1. monoclinic hafnia [P21/c, #14], (Zr_Hf + Cu_i) complex, lowest-energy structure taken separately for each charge: DFT-r2SCAN (remark: not checked against measurements) lowest principal value of the elastic dipole (positive if it expands the crystal) (charge -1, Fermi level at the valence band top) 9.0 eV, middle principal value of the elastic dipole (positive if it expands the crystal) (charge -1, Fermi level at the valence band top) 13.5 eV, highest principal value of the elastic dipole (positive if it expands the crystal) (charge -1, Fermi level at the valence band top) 21.5 eV
2. 4H-silicon carbide [P63mc, #186], (B_Si + S_C) complex, lowest-energy structure taken separately for each charge: DFT-r2SCAN (remark: not checked against measurements) lowest principal value of the elastic dipole (positive if it expands the crystal) (charge +1, Fermi level at the valence band top) -0.3 eV, middle principal value of the elastic dipole (positive if it expands the crystal) (charge +1, Fermi level at the valence band top) 3.8 eV, highest principal value of the elastic dipole (positive if it expands the crystal) (charge +1, Fermi level at the valence band top) 7.4 eV
3. C-type yttria, point defect Ti_Y, lowest-energy structure taken separately for each charge: DFT-r2SCAN (remark: not checked against measurements) lowest principal value of the elastic dipole (positive if it expands the crystal) (charge +1, Fermi level at the valence band top) -15.2 eV, middle principal value of the elastic dipole (positive if it expands the crystal) (charge +1, Fermi level at the valence band top) -15.2 eV, highest principal value of the elastic dipole (positive if it expands the crystal) (charge +1, Fermi level at the valence band top) -11.6 eV
4. alpha-aluminum oxide [R-3c, #167], (C_O + F_O) complex, lowest-energy structure taken separately for each charge: DFT-r2SCAN (remark: the supercell may bias an open shell's anisotropy; not checked against measurements) lowest principal value of the elastic dipole (positive if it expands the crystal) (charge 0) 7.9 eV, middle principal value of the elastic dipole (positive if it expands the crystal) (charge 0) 11.1 eV, highest principal value of the elastic dipole (positive if it expands the crystal) (charge 0) 17.5 eV
5. hexagonal gallium(III) nitride, (Be_Ga + Be_Ga) complex, lowest-energy structure taken separately for each charge: DD-r2SCAN (remark: not checked against measurements) lowest principal value of the elastic dipole (positive if it expands the crystal) (charge -1, Fermi level at the valence band top) -16.0 eV, middle principal value of the elastic dipole (positive if it expands the crystal) (charge -1, Fermi level at the valence band top) -15.6 eV, highest principal value of the elastic dipole (positive if it expands the crystal) (charge -1, Fermi level at the valence band top) -7.0 eV